Task: estimate the PBEsol+SOC result for the (10-10) BaCrS3 surface (space group P63/mmc) (5.7-Å-thick slab).
Answer: magnetic moment 0.4 Bohr magnetons per atom

Q: What does hybrid DFT (HSE06) give for a neutral Mg vacancy in MgPd2Zn (space group I4/mmm) (32-atom cell)?
A: The density of states within about 0.4 eV of the Fermi energy is 0.203 states/eV per atom.